Simulation summary

## Si-terminated (112) slab of tetragonal MoSi2 with In substituted at one Si site 0.5 Å below the surface
RPBE on rescaled rev-vdW-DF2 geometries results
remark: the same calculation in rev-vdW-DF2 missed its lab check on pure metals
substitutional impurity formation energy (μ_In set by gaseous InH3 minus 3/2 H2, μ_Si by bulk solid Si): -1.38 eV
segregation energy E_seg with respect to the same type of site at a depth of 4.4 Å (negative if this site is favoured): -2.01 eV

## OH on Mo(111)
rev-vdW-DF2 results
minimum bond length from adsorbed-species oxygen to surface molybdenum: 2.11 angstrom
O–H bond distance in the adsorbate: 0.97 angstrom